According to TPSS, As1 Ba1 P2 (P-1, No. 2) has a direction-averaged hole mass m$_h$ (harmonic mean) of 0.553 m0.
According to DFT (r2SCAN), Ga2Si2O7 (C2/m) has a direction-averaged hole mass m$_h$ (harmonic mean) of 1.622 m0, a Hill shear modulus of 40.52 GPa, a VRH Young's modulus of 113.5 GPa, a Poisson's ratio (Hill) of 0.401, an aggregate compressional wave velocity V$_P$ of 7.409 km s⁻¹ and a v$_t$ (polycrystal) of 3.015 km s⁻¹.
According to DFT (r2SCAN), O8 Si1 Ti3 (P3m1, No. 156) (remark: doubtful) has a direction-averaged hole mass m$_h$ (harmonic mean) of 1.778 m0.
At the DFT-PBEsol level, InAl2Ga2Sb5 (Imm2) shows a direction-averaged hole mass m$_h$ (harmonic mean) of 0.070 m0, a highest Γ-point phonon frequency of the simulation cell of 314.8 cm^-1, a median photon energy of the optical transitions of 3.060 eV and an enthalpy of mixing ΔH$_{mix}$ from the Imm2 end members InAl$_4$Sb$_5$ and InGa$_4$Sb$_5$ of 3.073 meV atom⁻¹.
At the rVV10 level, a 2D sheet of ordered Hf$_{0.25}$Zr$_{0.75}$S$_2$ (P2/m, No. 10) (layer number N = 1) shows a direction-averaged hole mass m$_h$ (harmonic mean) of 0.268 m0.
According to r2SCAN+D4, Ca5 Mg1 S6 (C2/m, No. 12) has a direction-averaged hole mass m$_h$ (harmonic mean) of 0.526 m0.
At the DFT-PBEsol level, Pb3 S1 Se1 Te1 (C2/m, No. 12) (remark: doubtful: the gap is so narrow that the bands may be inverted) shows a direction-averaged hole mass m$_h$ (harmonic mean) of 0.108 m0.
At the mBJ level, Ge1 Mg1 O4 Zn1 (Imma, No. 74) (remark: doubtful) shows a direction-averaged hole mass m$_h$ (harmonic mean) of 1.750 m0.
According to DFT-PBEsol, Be1 Hg3 S4 (P-43m, No. 215) has a direction-averaged hole mass m$_h$ (harmonic mean) of 0.870 m0, a Hill shear modulus of 22.96 GPa, a VRH Young's modulus of 61.91 GPa, a C$_{11}$ of 86.47 GPa, a C$_{12}$ of 58.86 GPa and a C$_{44}$ of 32.27 GPa.
According to DFT (r2SCAN), Ba4 Hf1 O12 Sn3 (R-3m, No. 166) has a direction-averaged hole mass m$_h$ (harmonic mean) of 1.739 m0.
According to vdW-DF2, Cs3Au2Br (P4/mmm) has a direction-averaged hole mass m$_h$ (harmonic mean) of 0.450 m0.
At the r2SCAN+D3(BJ) level, a 2D sheet of Hf2 S10 Ti2 Zr1 (C2/m, No. 12) (thickness of 2 layers) shows a direction-averaged hole mass m$_h$ (harmonic mean) of 0.238 m0.
According to AM05, BeIn2SiN4 (I-42m) has a direction-averaged hole mass m$_h$ (harmonic mean) of 0.410 m0.
At the LDA (VWN) level, Cl6 Po1 Rb2 (I4/m, No. 87) (remark: doubtful) shows a direction-averaged hole mass m$_h$ (harmonic mean) of 2.773 m0.
At the DFT (LDA) level, Ge1 O8 Si1 Zn4 (I-4, No. 82) (remark: doubtful) shows a direction-averaged hole mass m$_h$ (harmonic mean) of 2.928 m0.
According to GLLB-SC, a 2D sheet of As1 Cl1 Te1 (P3m1, No. 156) (thickness of 2 layers) has a direction-averaged hole mass m$_h$ (harmonic mean) of 0.889 m0.